{"formula": "Cr2 Ge1 S6 V1", "sg": "#146", "xc": "HSE", "calculated bandgap energy [eV]": 0.0}
{"formula": "Ba1 Cu1 Si1", "sg": "#198", "case": "(001) surface, 13.1 Å thick", "xc": "r²SCAN+SOC", "calculated bandgap energy [eV]": 0.0}
{"formula": "TiSi2-type titanium digermanide", "case": "(001) surface, 4.4 Å thick", "xc": "WC", "calculated bandgap energy [eV]": 0.0, "expt.": "bulk TiGe2 (Fddd): band gap 0 eV (metallic, no gap)"}
{"formula": "Al1 Ba2 In7 Ir2", "sg": "#10", "xc": "HSE", "calculated bandgap energy [eV]": 0.0}
{"formula": "Pt1 Se8 Sn1 V2", "sg": "#12", "case": "sheet, thickness of 2 layers", "xc": "HSE06+D3(BJ)", "calculated bandgap energy [eV]": 0.0}
{"formula": "MgCdTe2", "sg": "R3m", "case": "(11-20) surface, 6.9 Å film", "xc": "r²SCAN", "calculated bandgap energy [eV]": 2.4}
{"formula": "As1 Cs1 P1 S7 V1", "sg": "#1", "xc": "HSE", "calculated bandgap energy [eV]": 2.4}
{"formula": "Al1 Cu1 W1", "sg": "#151", "case": "(0001) surface, 8.5 Å thick", "xc": "r²SCAN+SOC", "calculated bandgap energy [eV]": 0.0}